Calculations on the etch step (*O)3Si(SH) + H2O(g) → (*O)3Si(OH) + H2S(g) (H2O replacing SH) on single-silanol-terminated (101) surface of α-cristobalite SiO2 with a hydroxyl density of 4.9 nm⁻² (1.63 nm² cell) with HSE06-D3(BJ)//r2SCAN+rVV10 with a ωB97M-V cluster correction (remark: not checked against measurements) yield an adsorption energy of the pre-reaction complex (negative if exothermic) of -0.73 eV, an E(separated products) − E(separated reactants) of -0.47 eV, an energy of the adsorbed products relative to the separated reactants of -0.83 eV and an energy required to desorb the volatile reaction product of 0.35 eV.